Mn solute at the fcc Rh Σ5 (001) twist boundary, substitutional solute on the Rh site, 2.77 atoms nm⁻² by r²SCAN → shortest Mn–Rh interatomic distance 2.74 angstrom, net atomic charge of the Mn solute from Bader analysis 0.92 e, solute-induced expansion normal to the boundary (relative to the clean boundary) 0.02 angstrom, magnetic moment of the Mn solute 3.98 Bohr magnetons